crystal	space group	system	functional	remark	result
ordered Hf0.5Zr0.5O2	Pc	nearest-neighbor N_O–Ta_Hf pair, polar orthorhombic phase, Hf and Zr in alternate (001) planes, charge -1, spin 1/2, on the O site with 2 Hf and 2 Zr at a mean 2.19 Å, about C1 symmetry, nucleus: Zr with 6 O at 2.07 to 2.28 Å and 1 N at 2.09 Å, 3.42 Å from the atom with the most spin	DD-PBE0 on HSE06 geometries	not checked against measurements	quadrupole coupling eQVzz/h of ⁹¹Zr 28.6 MHz
α-quartz SiO2	-	nearest-neighbor C_O–Zr_Si pair, charge +1, spin 1/2, about C1 symmetry, nucleus: Zr with 5 O at 1.89 to 2.58 Å and 1 C at 2.13 Å, part of the defect, 2.13 Å from the atom with the most spin	r2SCAN on HSE06 geometries	a lower, rearranged state exists	quadrupole coupling eQVzz/h of ⁹¹Zr 23.5 MHz; net spin on the atom (in its Voronoi cell) 0.071 electrons
monoclinic ZrO2	P21/c	nearest-neighbor Al_Zr–Cl_O pair, charge -1, spin 1/2, on the O site with 3 Zr at a mean 2.09 Å, about C1 symmetry, nucleus: Zr with 7 O at 2.05 to 2.30 Å, 3.29 Å from the atom with the most spin	DD-PBE0 on HSE06 geometries	not checked against measurements	quadrupole coupling eQVzz/h of ⁹¹Zr -21.9 MHz
cubic Y2O3	Ia-3	Al on Y's site next to Zr on Y's site, charge 0, spin 1/2, on the Y site with 6 O at a mean 2.28 Å and the Y site with 6 O at a mean 2.28 Å, about C1 symmetry, nucleus: Zr with 6 O at 2.01 to 2.23 Å, part of the defect, 6.01 Å from the atom with the most spin	HSE06	not checked against measurements; the sign means little, as η is near 1	quadrupole coupling eQVzz/h of ⁹¹Zr 29.8 MHz; field-gradient asymmetry η 0.95
monoclinic HfO2	P21/c	nearest-neighbor La_Hf–Zr_Hf pair, charge +2, spin 3/2, about C1 symmetry, nucleus: Zr with 7 O at 2.05 to 2.19 Å, part of the defect, 7.86 Å from the atom with the most spin	PBEsol on HSE06 geometries	-	quadrupole coupling eQVzz/h of ⁹¹Zr 12.2 MHz; net spin on the atom (in its Voronoi cell) -0.016 electrons